Calculated properties

We ran PBE on Lu1 Nb2 O8 Y1 [P1, triclinic] and found that its mean nearest-neighbour (NN) distance of lutetium for a coordination number of 7 is 2.269 angstrom.